Computed values

formula & system & theory & remark & result \\
\hline
pristine Cu(111) & reaction Ta(NtBu)(NMe2)3 → C10H26N4Ta* + H* (by C-H scission; Ta(NtBu)(NMe2)3 = (tert-butylimido)tris(dimethylamido)tantalum) at a full inhibitor layer of butanethiol (bound by BuSH → C4H9S* + ½ H2; 6.1 per nm²), surface cell area 1.48 nm² & r2SCAN+rVV10 & not checked against measurements; a surface atom is drawn up, over an unknown barrier; from a constrained structure, not a true saddle & transition-state energy (relative to the separated reactants) 3.51 eV; activation barrier (from the adsorbed state) 4.07 eV; shift of the transition-state energy by the inhibitor (inhibited less uninhibited surface, each at its best site) 4.52 eV \\
a-HfO2 slab with 6.7 surface OH per nm² & reaction [C6H6N]* + ZrCl4 → Cl* + [C6H6N]ZrCl3 at a full inhibitor layer of aniline (bound by aniline + OH* → C6H6N* + H2O; 4.2 per nm²), surface cell area 1.19 nm² & ωB97M-V//r2SCAN+rVV10 & not checked against measurements; one patch of a glass that a learned potential made & transition-state energy (relative to the separated reactants) 0.48 eV; activation barrier (from the adsorbed state) 1.20 eV; reaction energy (from the separated reactants to the adsorbed products) -1.04 eV; reaction energy (from the separated reactants to the separated products) 0.06 eV \\